* CdAuI3 [I4122]: DFT-PBE volume 140.6 Å³ per atom
* CeNbN3 [P21/m]: DFT-r2SCAN volume 15.6 Å³ per atom